According to HSE, O_i near the a-Al₂O₃/a-InGa₃Zn₂O₈ interface (depth 2.2 Å in a-InGa₃Zn₂O₈ from interface 1, q = +2: 1 Al, 1 In and 1 Zn neighbours, q = -2: 2 Al, 1 Ga and 1 Zn neighbours) (remark: one site in one model; includes a wider rearrangement of the stack; the defect moves or rebonds away from this site; not converged with the cell's size; this method missed its lab check) has an E(+2/0) − EV, with EV of amorphous InGa₃Zn₂O₈ of 1.34 eV, a (+2/0) charge transition level below the CBM of amorphous InGa₃Zn₂O₈ of 1.52 eV, an E(+2/0) − EV, with EV of amorphous Al₂O₃ of 1.09 eV and a (+2/0) charge transition level below the CBM of amorphous Al₂O₃ of 4.34 eV.
At the r²SCAN level, substitutional zinc (Zn_Hf) near the interface in an amorphous HfO₂-on-InGa₃Zn₂O₈ stack, both layers amorphous (layer: amorphous HfO₂, distance from interface 2: 2.5 Å, bonded atoms: 6 O) (remark: one site in one model; the glass itself may hold the carrier; includes a wider rearrangement of the stack; involves a charge at which the stack's own anions bond to each other; the same calculation in HSE06 missed its lab check) shows an E(+3/+2) − EV, with EV of amorphous InGa₃Zn₂O₈ of 0.16 eV.